Calculated properties

We ran r2SCAN+rVV10 on TaN(10-11) (P-62m) on a BN(100) (F-43m) substrate, fit 2 and found that its shortest interatomic distance across the interface is 1.57 angstrom and its interface dipole is -3.20 eV.
We ran r2SCAN+rVV10 on P4/mmm TiAlN2(001) [rock salt (100)] on R-3c InF3(01-12) and found that its shortest interatomic distance across the interface is 1.74 angstrom and its interface dipole is -1.50 eV.
We ran r2SCAN+rVV10 on TbHg(100) (Pm-3m) on an InN(11-20) (P6_3mc) substrate, fit 2 and found that its shortest interatomic distance across the interface is 2.22 angstrom and its interface dipole is -1.14 eV.
When P4/mmm FePd(001) on Fm-3m MgO(100) is calculated with r2SCAN+rVV10, the shortest interatomic distance across the interface is 2.53 angstrom and the interface dipole is 1.35 eV.
We ran r2SCAN+rVV10 on MoC(11-20) (P-6m2) on an AgAlTe2(101) (I-42d) substrate and found that its shortest interatomic distance across the interface is 1.98 angstrom and its interface dipole is -0.492 eV.
We ran r2SCAN+rVV10 on Fm-3m Pb(110) on P21/c HfO2(10-1) and found that its shortest interatomic distance across the interface is 2.54 angstrom and its interface dipole is 0.140 eV.
When Pm-3m RuAl(110) on Fm-3m Na2Te(110) is calculated with r2SCAN+rVV10, the shortest interatomic distance across the interface is 2.75 angstrom and the interface dipole is 1.90 eV.
When LaTe(100) (Fm-3m) on a LiF(100) (Fm-3m) substrate is calculated with r2SCAN+rVV10, the shortest interatomic distance across the interface is 3.15 angstrom and the interface dipole is 0.590 eV.
When Ag3Sn(100) (Pmmn) on an AlN(0001)A (P6_3mc) substrate, fit 2 is calculated with r2SCAN+rVV10, the shortest interatomic distance across the interface is 2.11 angstrom.
When HoAs(100) (Fm-3m) on a ScF3(110) (Pm-3m) substrate, fit 2 is calculated with r2SCAN+rVV10, the shortest interatomic distance across the interface is 2.12 angstrom and the interface dipole is -2.17 eV.
We ran r2SCAN+rVV10 on Mg(10-10) (P6_3/mmc) on an AlN(10-10) (P6_3mc) substrate, fit 3 and found that its shortest interatomic distance across the interface is 2.01 angstrom and its interface dipole is -0.174 eV.
When Fe(100) (Im-3m) on a BaZrO3(100) (Pm-3m) substrate is calculated with r2SCAN+rVV10, the shortest interatomic distance across the interface is 1.98 angstrom and the interface dipole is 0.550 eV.